Calculated properties

When trigonal Cd₂Sn₂SSe₃ (P3m1) is calculated with rMS-RPBEl, the E_form is -0.33 eV atom⁻¹.
We ran PBEsol on monoclinic ordered Ba₀.₁₂₅Sr₀.₈₇₅Sn₂ (Pm) and found that its mean nearest-neighbour (NN) distance of barium for a coordination number of 9 is 3.486 Å and its mean nearest-neighbour (NN) distance of strontium for a coordination number of 9 is 3.473 Å.
When rock salt cadmium sulfide (Fm-3m) ((111) biaxial strain, ε∥ = +3%, ε⊥ = 0) is calculated with PBEsol (remark: doubtful: the gap is so narrow that the bands may be crossed or inverted), the computed min. direct gap is 1.244 eV. Measurements on unstrained CdS (wurtzite, P63mc) find a band gap of 2.42 eV (at Γ).
When zinc-blende GaSb (F-43m) (at 1 GPa) is calculated with LDA, the cell volume per atom is 27.2 Å³ per atom.